First-principles data

## B3CoIr6 (P2_1/m)
DFT-r2SCAN results
plasma frequency: 4.05 eV
rms Fermi velocity: 4.23 ×10⁵ m/s
resistivity times mean free path: 14.1 ×10⁻¹⁶ Ω m²
lowest plasma frequency: 1.55 eV
highest plasma frequency: 6.13 eV
resistivity times mean free path along best axis: 6.53 ×10⁻¹⁶ Ω m²

## RuSc3Te2Zr3 (P-62m)
DFT-r2SCAN results
colour CIELAB (L*): 74
colour CIELAB (a*): 3
colour CIELAB (b*): 5
colour CIELAB (C*): 6

## C12H32Se2Si4 (P-1)
r2SCAN+rVV10 results
nearest neighbours (C–H): 1.09 Å
nearest neighbours (Si–C): 1.88 Å
nearest neighbours (C–Se): 1.96 Å

## C7H9N3O (P21/c)
r2SCAN+rVV10 results
energy above hull: 180 meV/atom
cohesive energy: 4.78 eV/atom
density: 1.45 g/cm³